Simulation summary

With r2SCAN, we obtain for Al$_4$AsBi$_3$ (P$\bar{4}$3m) a minimum optical phonon frequency ω$_{min}$ at the Γ point (imaginary modes negative) of 50.61 cm^-1.
With PBEsol, we obtain for CdPtSn2O6 (Cmmm) (-0.75% uniaxial strain along [001]) a minimum optical phonon frequency ω$_{min}$ at the Γ point (imaginary modes negative) of 59.58 cm^-1.
With r2SCAN, we obtain for InGa3Sb4 (R3m) a minimum optical phonon frequency ω$_{min}$ at the Γ point (imaginary modes negative) of 32.94 cm^-1.
Calculations on CaAg2Sn3 (P6/mmm) with MACE-MPA-0 (machine-learned potential) yield a minimum optical phonon frequency ω$_{min}$ at the Γ point (imaginary modes negative) of -42.80 cm^-1.
With rVV10, we obtain for Ga$_3$AlSe$_4$F$_4$ (P3m1) (same cell size and shape as AlGa$_3$S$_4$F$_4$) a minimum optical phonon frequency ω$_{min}$ at the Γ point (imaginary modes negative) of 52.45 cm^-1.
With r2SCAN, we obtain for Nb3Ru (Fm-3m) (at 5 GPa) a minimum optical phonon frequency ω$_{min}$ at the Γ point (imaginary modes negative) of 203.1 cm^-1.
With PET-OMat-S (machine-learned potential), we obtain for SnNiCuSc (F$\bar{4}$3m) a minimum optical phonon frequency ω$_{min}$ at the Γ point (imaginary modes negative) of 109.5 cm^-1.
Calculations on GaInNAs (R3m) (ε$_{biax}$ = -1% in the (0001) plane) with PBEsol yield a minimum optical phonon frequency ω$_{min}$ at the Γ point (imaginary modes negative) of 30.55 cm^-1.
With r2SCAN, we obtain for SnCdCl$_6$ (R$\bar{3}$) a minimum optical phonon frequency ω$_{min}$ at the Γ point (imaginary modes negative) of 67.16 cm^-1.
Calculations on In$_6$P$_5$Sb (P3m1) with PET-OMat-S (machine-learned potential) yield a minimum optical phonon frequency ω$_{min}$ at the Γ point (imaginary modes negative) of 27.44 cm^-1, an average lattice thermal conductivity at 300 K of 8.643 W/m-K, an in-plane (⊥ c) lattice thermal conductivity at 300 K of 10.38 W/m-K, a c-axis phonon thermal conductivity κ$_{ph}$ at T = 300 K of 5.176 W/m-K and a directionally averaged lattice thermal conductivity at 300 K without isotope scattering of 8.671 W/m-K.
Calculations on Ba$_4$Po$_3$S (Pm$\bar{3}$m) with r2SCAN+D3(BJ)-ATM yield a minimum optical phonon frequency ω$_{min}$ at the Γ point (imaginary modes negative) of -36.97 cm^-1, a mean electronic dielectric constant ε$_∞$ of 5.675, a long-wavelength index of refraction (isotropic average) of 2.382 and a Δn (n$_e$ − n$_o$) of 0.000.
Calculations on AlPt$_7$ (Fm$\bar{3}$m) with PBEsol yield a minimum optical phonon frequency ω$_{min}$ at the Γ point (imaginary modes negative) of 49.29 cm^-1, an electron-phonon mass enhancement parameter λ of 0.416 and an electronic MFP λ$_e$ (T = 300 K) of 5.090 nm.